HSE06+rVV10 on r2SCAN+rVV10 geometries run on one Pd atom on free-standing monolayer 1H-MoS2 with three empty S columns about one ring (remark: not checked against measurements; assumes that the spin changes freely; leaving the opening costs more) finished: permeation barrier across the sheet, referenced to the landing site = 0.98 eV
r²SCAN run on TaC (tantalum monocarbide) in No. 225, Ge_C defect, Δμ_i ≤ 0 and vacancy E_f ≥ 0 as the only bounds on the rich limits, no limits from other compounds (remark: not checked against measurements) finished: dissolution energy of Ge from bulk Ge (Ta-rich) = 3.97 eV, dissolution energy of Ge from bulk Ge (C-rich) = 4.60 eV
HSE06 run on monoclinic HfO2 in P21/c, interstitial C, charge +1, spin 1/2, about C1 symmetry, nucleus: Hf with 7 O at 2.07 to 2.22 Å and 1 C at 2.39 Å, 2.39 Å from the atom with the most spin finished: net spin within the atom's Voronoi cell = 0.076 electrons, p-projected spin magnetization within the atom's PAW sphere = 0.001 electrons, atomic d spin population ρ_d (PAW sphere) = 0.067 electrons
CCSD(T)//ωB97X-D3(BJ) run on gaseous GeH2(iPr), name: dihydrido(isopropyl)germanium (remark: not checked against measurements) finished: vertical ionization energy = 7.93 eV, adiabatic ionization potential = 7.10 eV, VEA = 0.92 eV, EA (adiabatic) = 1.53 eV, vertical detachment energy (VDE) of the anion = 2.04 eV